{"compound": "GdCuSi", "space_group": "P4/nmm", "method": "BEEF-vdW", "ΔE_f [eV atom⁻¹]": -0.59}
{"compound": "Rh10SnGe5", "space_group": "Pm", "method": "DFT-r2SCAN", "ΔE_f [eV atom⁻¹]": -0.47}
{"compound": "Sr2ZrTaO6", "space_group": "Fm-3m", "system": "-1.5% axial strain in the [110] direction", "method": "DFT-PBEsol", "computed bandgap energy [eV]": 0.00}
{"compound": "Nb3VAu2", "space_group": "C2/m", "method": "MS-B86bl", "density of electronic states g(E) within roughly 0.4 eV on either side of the Fermi level [states/eV per atom]": 0.709}
{"compound": "manganese carbodiimide", "space_group": "P63/mmc", "method": "PET-OMat-S (machine-learned potential)", "remark": "not the ground state", "volume [Å3/atom]": 11.7}
{"compound": "Li2Al", "space_group": "Cmcm", "system": "lattice fixed to that of Ti2Al", "method": "MS-PBEl", "remark": "doubtful: a control may not isolate what it is meant to, or may not be quite as described", "density of electronic states g(E) within roughly 0.2 eV on either side of the Fermi level [states/eV per atom]": 0.323}
{"compound": "C6H4F8N2O6", "space_group": "P-1", "system": "under 1 GPa pressure", "method": "HSE06+D3", "computed lowest direct bandgap [eV]": 6.349}
{"compound": "MoSnSSe3", "space_group": "Cm", "method": "DFT-HSE06", "remark": "doubtful: it includes the strain energy of another functional's geometry", "ΔE_f [eV atom⁻¹]": -0.33}
{"compound": "Ti2Co3Zn", "space_group": "P-3m1", "method": "DFT-r2SCAN", "ΔE_f [eV atom⁻¹]": -0.30}
{"compound": "InAl2N2Sb", "space_group": "P3m1", "method": "revTPSS", "computed bandgap energy [eV]": 0.00}
{"compound": "Sn4Ge4SeSTe6", "space_group": "Pm", "method": "PBE0", "computed bandgap energy [eV]": 1.17}
{"compound": "AgNi2VS4", "space_group": "P-42m", "system": "+2% biaxial strain in the (001) plane, other dimensions held", "method": "DFT-PBEsol", "net spin moment [μB per atom]": 0.20}
{"compound": "CaHfSiO5", "space_group": "C2/c", "method": "DFT-PBEsol", "electron effective mass m* [m0]": 0.52}
{"compound": "SnReS4", "space_group": "C2/m", "system": "under 4 GPa pressure", "method": "r2SCAN+rVV10", "remark": "doubtful", "largest local spin magnetic moment μ_spin [Bohr magnetons]": 0.538}
{"compound": "Rb2NaNF6", "space_group": "Fm-3m", "method": "PET-MAD-S 1.6 (machine-learned potential)", "ΔE_f [eV atom⁻¹]": -1.73}
{"compound": "Li3AgY4Se8", "space_group": "P-3m1", "method": "PET-OMAD-S (machine-learned potential)", "compression modulus [GPa]": 45}